Q: What does transition-state theory on r²SCAN+rVV10 give for the reaction HfCl4 → HfCl3* + Cl* at a full inhibitor layer of pinacolborane (bound by HBpin + H* → BC6H12O2* + H2; 3.3 per nm²), less one molecule per cell, on a-HfO2 (6.7 OH/nm²) (1.19 nm² slab cell, gas phase at 10 Pa) (remark: not checked against measurements; from a constrained structure, not a true saddle; one patch of a glass that a learned potential made; the top may be a constrained point on the way into the layer; with estimated vibrations)?
A: The log10 of the prefactor of the reaction from the adsorbed state in s⁻¹ at 250 °C is 12.5 and the base-10 logarithm of the unimolecular rate constant from the adsorbed state in s⁻¹ at 250 °C is 12.8.